First-principles data

Compound & Case & Method & Remark & Result \\
\hline
Sc-doped, O-deficient tetragonal HfO2 (P42/nmc) with Sc on 12.5% of cation sites and compensating vacancies on 3.12% of O sites & no applied stress, one SQS realization with cell contents Hf28Sc4O62 & DFT (r2SCAN) & the same calculation in r2SCAN+rVV10 missed its lab check; the tetragonal cell is distorted, and is tetragonal only on average & average clamped static dielectric constant 39.4; smallest principal value of ε_r^S (static) 19.7; intermediate principal static dielectric constant (strain-clamped) 31.4; maximum principal value of the clamped static dielectric tensor (constant strain) 67.0 \\
anatase-phase TiO2 in which 1 Y and 1 V replace Ti atoms in a cell of 8 formula units & lowest arrangement found, stress-free, space group Cmm2, the ideal anatase cell's axes a ≤ b, single domain at 0 K and fixed strain & DFT (LDA) & the same calculation in r2SCAN+rVV10 missed its lab check; functionals disagree over twofold along one direction; functionals give different space groups; the cell is polar, so this may be a frozen ferroelectric's response & orientationally averaged static dielectric constant 56.2; static relative permittivity along the a axis 102; total (electronic + ionic) dielectric constant along b 45.9; zero-frequency relative permittivity for E ∥ c 20.9 \\
polar orthorhombic (Pca21) Hf0.5Zr0.5O2 with Zn on 3.12% of the cation sites and compensating vacancies on 1.56% of the O sites & (001) film at 0% biaxial strain, one quasi-random Zr16Hf15ZnO63 cell & r²SCAN+rVV10 & not checked against measurements & average clamped static dielectric constant 23.0; out-of-plane static dielectric constant at fixed strain 24.8; mean optical dielectric constant 4.86; static dielectric constant for E ∥ a (long axis), clamped cell 19.9; low-frequency dielectric constant along [010], clamped cell 24.4; clamped static relative permittivity along the polar axis c 24.8 \\
polar orthorhombic (Pca21) Hf0.5Zr0.5O2 with Y on 3.12% of the cation sites and Ta on 3.12% of the cation sites & stress-free, one quasi-random Hf15Zr15YTaO64 cell & DFT (r2SCAN) & - & average clamped static dielectric constant 24.0; static dielectric constant for E ∥ a (long axis), clamped cell 20.8; low-frequency dielectric constant along [010], clamped cell 26.2; clamped static relative permittivity along the polar axis c 25.0 \\
monoclinic P21/c phase of ZrO2 with 3.12% uncompensated vacancies on the O sublattice & lattice-matched to the (111) plane of the polar phase at +2% biaxial strain, in its own lowest-energy orientation, Zr32O62 supercell & DFT-PBEsol & not checked against measurements & average clamped static dielectric constant 22.6; clamped out-of-plane static dielectric constant, long axis tilted ~55° and 2-fold axis ~55° from the film normal, the normal lying within the obtuse angle 23.0; mean optical dielectric constant 6.25; smallest principal value of ε_r^S (static) 18.9; intermediate principal static dielectric constant (strain-clamped) 24.3; maximum principal value of the clamped static dielectric tensor (constant strain) 24.7 \\
Sc-doped polar orthorhombic HfO2 (Pca2₁) with Sc on 6.25% of cation sites and charge-compensating vacancies on 1.56% of O sites & (111) epitaxial film, -3% biaxial strain, alloy modeled by one Hf30Sc2O63 SQS & DFT-PBEsol & not checked against measurements & average clamped static dielectric constant 20.9; out-of-plane static dielectric constant at fixed strain 22.4; mean optical dielectric constant 5.12; static dielectric constant for E ∥ a (long axis), clamped cell 18.5; low-frequency dielectric constant along [010], clamped cell 22.0; clamped static relative permittivity along the polar axis c 22.3 \\
polar orthorhombic (Pca21) HfO2 with Y on 6.25% of the cation sites and Ta on 6.25% of the cation sites & (001) film at 0% biaxial strain, one quasi-random Hf28Y2Ta2O64 cell & DFT-PBEsol & not checked against measurements & average clamped static dielectric constant 23.0; out-of-plane static dielectric constant at fixed strain 22.9; mean optical dielectric constant 5.17; static dielectric constant for E ∥ a (long axis), clamped cell 20.5; low-frequency dielectric constant along [010], clamped cell 25.6; clamped static relative permittivity along the polar axis c 22.9 \\
superlattice of alternating (001) layers of perovskite SrTiO3 and BaTiO3 & 2 and 2 cation planes in turn, stress-free, space group Cm, pseudocubic axes a ≤ b, single domain at 0 K and fixed strain & DFT (LDA) & the same calculation in r2SCAN+rVV10 missed its lab check; functionals disagree over twofold along one direction; the cell is polar, so this may be a frozen ferroelectric's response; its symmetry isn't settled; omits the quantum motion that keeps real SrTiO3 non-polar & orientationally averaged static dielectric constant 203; out-of-plane static dielectric constant 174; static relative permittivity along the a axis 218; total (electronic + ionic) dielectric constant along b 218; zero-frequency relative permittivity for E ∥ c 173 \\
O-deficient, Al-doped monoclinic Hf0.5Zr0.5O2 (P21/c), 6.25% of cation sites holding Al and 1.56% of O sites empty for charge neutrality & coherent with the (001) plane of the polar phase at -2% biaxial strain, in its own most stable orientation, one SQS supercell (Hf15Zr15Al2O63) & r²SCAN+rVV10 & not checked against measurements & average clamped static dielectric constant 18.1; static relative permittivity perpendicular to the film plane, strain held fixed, long axis along the normal and twofold axis lying in the plane 15.7; mean optical dielectric constant 4.67; smallest principal value of ε_r^S (static) 15.0; intermediate principal static dielectric constant (strain-clamped) 19.0; maximum principal value of the clamped static dielectric tensor (constant strain) 20.4 \\
B1 MgO & (111)-oriented film under +2% biaxial strain, space group R-3m, pseudocubic axes with a ≤ b ≤ c, single domain, 0 K, constant strain & r²SCAN+rVV10 with PBEsol's Born charges and ε∞ & not checked against measurements; r2SCAN+rVV10 misses the rise in permittivity seen in real (Be,Mg)O films & orientationally averaged static dielectric constant 10.5; out-of-plane ε(0) 10.4; static relative permittivity along the a axis 10.5; total (electronic + ionic) dielectric constant along b 10.5; zero-frequency relative permittivity for E ∥ c 10.5 \\
perovskite SrTiO3 with 2 La for Sr and 1 Sr vacancy in 4 formula units & lowest arrangement found, stress-free, space group Amm2, pseudocubic axes a ≤ b ≤ c, single domain at 0 K and fixed strain & DFT (LDA) & the same calculation in r2SCAN+rVV10 missed its lab check; a very soft mode makes the permittivity uncertain along one axis; the cell is polar, so this may be a frozen ferroelectric's response; omits the quantum motion that keeps real SrTiO3 non-polar & orientationally averaged static dielectric constant 139; static relative permittivity along the a axis 216; total (electronic + ionic) dielectric constant along b 101; zero-frequency relative permittivity for E ∥ c 101 \\
polar orthorhombic (Pca21) Hf0.5Zr0.5O2 & (101) film at -1% biaxial strain, one quasi-random Hf16Zr16O64 cell & DFT (r2SCAN) & not checked against measurements & average clamped static dielectric constant 22.9; out-of-plane static dielectric constant at fixed strain 22.8; mean optical dielectric constant 4.88; static dielectric constant for E ∥ a (long axis), clamped cell 20.2; low-frequency dielectric constant along [010], clamped cell 24.3; clamped static relative permittivity along the polar axis c 24.2 \\
monoclinic (P21/c) HfO2 with Sr on 3.12% of the cation sites and compensating vacancies on 1.56% of the O sites & clamped to the polar phase's (001) plane at +3% biaxial strain, in its own lowest orientation, one quasi-random Hf31SrO63 cell & DFT-PBEsol & not checked against measurements & average clamped static dielectric constant 18.8; out-of-plane static dielectric constant at constant strain, long and twofold axes lying in the film plane 20.6; mean optical dielectric constant 4.87; smallest principal value of ε_r^S (static) 16.1; intermediate principal static dielectric constant (strain-clamped) 19.7; maximum principal value of the clamped static dielectric tensor (constant strain) 20.6 \\
anatase-type TiO2 containing 2 interstitial Li and 2 Ti-site In for every 8 formula units & lowest-energy arrangement identified, zero stress, space group P1, ideal anatase setting with a ≤ b, monodomain, clamped (constant-strain) response at 0 K & r²SCAN+rVV10 with PBEsol's Born charges and ε∞ & this method missed its lab check & orientationally averaged static dielectric constant 27.1; static relative permittivity along the a axis 36.8; total (electronic + ionic) dielectric constant along b 24.2; zero-frequency relative permittivity for E ∥ c 20.4 \\
monoclinic P21/c ZrO2 co-doped with Si (6.25%) and Ce (6.25%) on the cation sublattice & no applied stress, one SQS realization with cell contents Zr28Si2Ce2O64 & DFT-PBEsol & the monoclinic phase is strongly distorted & average clamped static dielectric constant 20.5; smallest principal value of ε_r^S (static) 18.1; intermediate principal static dielectric constant (strain-clamped) 20.4; maximum principal value of the clamped static dielectric tensor (constant strain) 23.1 \\
polar orthorhombic (Pca21) ZrO2 with Gd on 6.25% of the cation sites and compensating vacancies on 1.56% of the O sites & (001) film at +1% biaxial strain, one quasi-random Zr30Gd2O63 cell & r²SCAN+rVV10 & not checked against measurements & average clamped static dielectric constant 27.2; out-of-plane static dielectric constant at fixed strain 31.1; mean optical dielectric constant 4.97; static dielectric constant for E ∥ a (long axis), clamped cell 21.9; low-frequency dielectric constant along [010], clamped cell 28.6; clamped static relative permittivity along the polar axis c 31.1 \\